B3LYP-D4/C-PCM predicts that the second transition state in the aqueous cleavage of the Si-Si bond of SiH2(OH)-Si(OH)3 (a cluster model of silicon) by HF (3 further explicit waters, etchant at 1 mol/L, associative path; at this point: Si-Si breaks) has a Si-Si bond distance (bond to the leaving group) of 3.433 Å and an imaginary frequency magnitude of 66 1/cm.
r2SCAN+rVV10 gives AlMe3 adsorbed on amorphous Si3N4 with 4.3 NH2 and 4.3 NH per nm² (molecular adsorption, coverage 0.86 nm⁻²) (remark: not checked against measurements; one small patch, and a learned potential made the glass; the surface is metastable, as it has a lower form) an Ead with ½ E(Al2Me6) as the gas-phase reference of -1.09 eV.
r2SCAN+rVV10 predicts that N_2O≡Si dangling bond near the Si(001)/Si4O5N2 interface (4.1 Å into the amorphous Si4O5N2 from interface 1, total charge 0, reaction: Si-F + H2O → Si-OH + HF) (remark: one path at one site in one model; an end point may not be fully relaxed; not checked against measurements) has a relative energy of the initial configuration (zero: neutral passivated defect alone + gaseous H2O) of -0.49 eV and a transition-state energy ETS referenced to the isolated neutral passivated dangling bond and H2O(g) of 1.24 eV.
r2SCAN+rVV10 predicts that the reaction HfCp(NMe2)3 → Hf(C5H5)(NMe2)2* + NMe2* (HfCp(NMe2)3 = (cyclopentadienyl)tris(dimethylamido)hafnium) at a full inhibitor layer of methanesulfonic acid (bound by MeSO3H → CH3SO3* + ½ H2; 6.1 per nm²), less one molecule per cell, on bare W(110) (1.48 nm² cell) (remark: not checked against measurements; a lower path may exist; from a constrained structure, not a true saddle; the inhibitors move aside, over an unknown barrier) has a saddle-point energy relative to the isolated reactants of 5.24 eV, a transition-state energy relative to the adsorbed state of 6.10 eV and an increase in TS energy caused by the inhibitor, relative to the uninhibited surface, each at its best site of 8.20 eV.
ωB97M-V//ωB97X-D3(BJ) gives the gas-phase protolysis Ru(EtCp)2 + HCOOH → Ru(EtCp)(HCOO) + EtCpH (EtCpH: 1-ethylcyclopentadiene) an Eckart tunneling coefficient of the highest-lying transition state at 100 °C of 1, an Eckart tunneling coefficient of the highest-lying transition state at 200 °C of 1, an Eckart tunneling coefficient of the highest-lying transition state at 300 °C of 1 and an Eckart tunneling coefficient of the highest-lying transition state at 400 °C of 1.
r2SCAN+rVV10 gives polar orthorhombic (Pca21) HfO2 with Sc on 6.25% of the cation sites and compensating vacancies on 1.56% of the O sites ((111) film at +3% biaxial strain, one quasi-random Hf30Sc2O63 cell) (remark: not checked against measurements) a unit-cell edge length a of 5.293 Å, a cell length b of 5.080 Å and a c of 5.105 Å.
scalar-relativistic r2SCAN gives a free pair of neutral nitrogen and barium atoms (for the lowest-energy unrestricted determinant found) a total spin squared ⟨S²⟩ at an interatomic distance of 0.5 Å of 0.77, a total spin squared ⟨S²⟩ at an interatomic distance of 0.6 Å of 0.75, a total spin squared ⟨S²⟩ at an interatomic distance of 0.7 Å of 0.75, a total spin squared ⟨S²⟩ at an interatomic distance of 0.8 Å of 0.75, a total spin squared ⟨S²⟩ at an interatomic distance of 0.9 Å of 0.75 and a total spin squared ⟨S²⟩ at an interatomic distance of 1 Å of 0.75.
r2SCAN meta-GGA gives N_O in amorphous In-Zn oxide (In:Zn = 1:1) (at the oxygen site bound to zinc at 1.87 and 1.95 Å and to indium at 2.03 Å before defect formation) (remark: a learned potential made the glass; not checked against measurements, and a related check on crystals missed; a single hole may be bound too weakly; one site in one model) a donor ionization energy (+1/0) of 0.60 eV, a (0/-1) defect level below the bottom of the conduction band of -0.03 eV, a (+1/0) defect level above the top of the valence band of 0.39 eV and an acceptor ionization energy (0/-1) of 1.02 eV.
transition-state theory on rev-vdW-DF2//r2SCAN+rVV10 predicts that the reaction O-H* + BCl3 → O-BCl2* + HCl (first ligand exchange) on hydroxylated α-Al2O3(0001) surface (15.3 bridging OH nm⁻²) (lateral cell area of 1.37 nm²) (remark: r2SCAN+rVV10 missed its lab check on barriers; the products lie above the transition state) has a log10 of the surface reaction rate constant in s⁻¹, starting from the adsorbed state, at 100 °C of 10.3, a log10 of the surface reaction rate constant in s⁻¹, starting from the adsorbed state, at 200 °C of 10.9, a log10 of the surface reaction rate constant in s⁻¹, starting from the adsorbed state, at 300 °C of 11.2 and a log10 of the surface reaction rate constant in s⁻¹, starting from the adsorbed state, at 400 °C of 11.4.
r2SCAN meta-GGA gives a missing O atom near the interface of SiO2 with 4H-SiC(11-20) (a-SiO2 side, 3.0 Å from interface 2, site with 2 Si nearest neighbors) (remark: one site in one model; shallow levels aren't counted) a stable net charge throughout the forbidden gap of the 4H polytype of SiC of 0.00 e.
r2SCAN+rVV10 gives anatase TiO2 with 1 Ba for Ti and 1 O vacancy in 12 formula units (lowest arrangement found, stress-free, space group P1) (remark: not checked against measurements; the anatase cell is partly reconstructed) an ECN of Ba of 5.8, a greatest distance of any Ba atom from its ideal site of 0.63 Å and a greatest distance of any O atom from its ideal site of 1.14 Å.
r2SCAN+rVV10 predicts that W(CO)6 adsorbate on the (101) surface of α-cristobalite SiO2 with a single silanol coverage of 4.9 per nm² (molecular adsorption, coverage 0.61 nm⁻²) has a minimum non-bonding separation of adsorbate O from surface H of 2.49 Å.
r2SCAN with HSE06 band edges predicts that Ce on Si's site in Si2ON2 (Cmc21) (remark: less sure for a partly filled d or f shell; an unsure finite-size correction; a charge may not be stable; the host's gap may be too narrow; not checked against measurements) has a (-2/-3) defect level above the top of the valence band of 6.18 eV and a (-2/-3) defect level below the bottom of the conduction band of 0.44 eV.
r2SCAN meta-GGA gives LiTaO3 (space group R3c), 180° domain boundary on (11-20) (Y domain wall, εxx = εyy = +2% with z along the polar axis) (remark: not checked against measurements) a domain wall energy of 73.2 mJ/m², a Peierls barrier of the domain wall per unit area of 17.5 mJ/m² and a ΔP across the domain wall of 114.5 μC/cm².
r2SCAN with semicore states gives a Ga atom (bonded to 4 O at 1.80 to 1.89 Å) in amorphous multicomponent oxide with In, Ga and Zn cations in a mole ratio of 1:1:4 (no defects, quench #3) (remark: such values missed their lab check; a learned potential made the glass) a ⁷¹Ga C_Q of 11.4 MHz.
RPBE//rev-vdW-DF2 predicts that the bond scission of adsorbed PH2 that gives PH* and H* on rhodium (111) (remark: the saddle is mainly another motion than the bond's breaking) has an ETS − EIS, with the adsorbed reactant as initial state of 0.13 eV.
PBE0-D3(BJ) predicts that the gas-phase reaction HfCl(OiPr)3 → Hf(OiPr)3 + Cl (remark: not checked against measurements) has a bond dissociation enthalpy (BDE) at 298 K of 519.8 kJ/mol and an entropy of reaction at 298 K and 1 bar of 153 J/(mol K).
HSE06 on r2SCAN geometries predicts that an In atom (bonded to 5 O at 2.10 to 2.32 Å) in amorphous multicomponent oxide with In, Ga and Zn cations in a mole ratio of 2:1:2 (no defects, quench #1) (remark: such values missed their lab check, which had only other elements; a learned potential made the glass) has a ¹¹⁵In quadrupole coupling C_Q (eQV_zz/h) of 203 MHz.
r2SCAN meta-GGA gives tetragonal Mg-Rh compound Mg2Rh (I4/mmm) (cell and coordinates from the r²SCAN meta-GGA) a ρλ along the a axis at constant λ of 14.9 ×10⁻¹⁶ Ω m², a resistivity–mean free path product for transport along c, constant-λ approximation of 10.7 ×10⁻¹⁶ Ω m² and a ratio λ/⟨σ⟩ of mean free path to direction-averaged conductivity (constant λ) of 13.2 ×10⁻¹⁶ Ω m².
r2SCAN+rVV10 gives the etch step (*Ge)(*GeH)2GeH + MeOH(g) → (*Ge)(*GeH)2Ge(OCH3) + H2(g) (MeOH replacing H) on H-covered Ge(110) with one adatom bound to each topmost Ge (1.36 nm² slab model) (remark: its k-points omit Γ, so the gap may be too wide) a highest occupied level of the slab relative to the vacuum level before reaction of -4.97 eV, an E_LUMO − E_vac of the slab before reaction of -2.84 eV and an E_HOMO of the reacted slab (E_vac = 0, any gas product removed) of -4.85 eV.
a collision-limit estimate on r2SCAN-D4//PBE0-D3(BJ) with Lindemann falloff gives the gas-phase reaction MoBr4 → MoBr3 + Br (remark: not checked against measurements) a log10 of the upper-bound rate coefficient in s⁻¹ (300 °C, 100 Pa N2 buffer gas) of -11.4.
ωB97X-D3(BJ) predicts that the transition state of the gas-phase silylation Rh(hfac)(CO)2 + Si2H6 → Rh(SiH3)(CO)2 + SiH3OC(CF3)(CHC(CF3)(O)) (singlet path, step 1 of 2; hfac: hexafluoroacetylacetonate) has an imaginary frequency magnitude of 223 1/cm, a length of the extra rhodium-silicon bond connecting the two reaction partners of 2.79 Å, a Mayer bond order of the additional Rh–Si bond between the two reactants of 0.32 and a sum of Hirshfeld charges on the atoms of the first reactant of 0.09 e.
r2SCAN meta-GGA gives the H–Cl complex (H_i–Cl_C) in 4H-SiC (4H polytype, charge +2, Cs symmetry, local vibrational mode: the 2nd highest of 3, a bend or wag of H across its bond to Si) (remark: the structure may be metastable in r2SCAN) a fractional contribution of the defect's hydrogen atom to the kinetic energy of the mode of 0.94 and a tilt of the defect H atom's oscillation direction away from the c-axis of 89 °.
HSE06-D3(BJ) on r2SCAN+rVV10 geometries gives a parallel bilayer of WS2 sliding from AbA BcB to AbA CaC stacking (under a vertical pressure of 0.5 GPa, sites lettered from the bottom, anions in capitals) (remark: not checked against measurements) a change in the vacuum-to-vacuum electric potential difference, top minus bottom of 110.6 mV and a switchable 2D polarization (half the absolute change in out-of-plane dipole moment per unit area) of 0.489 pC/m.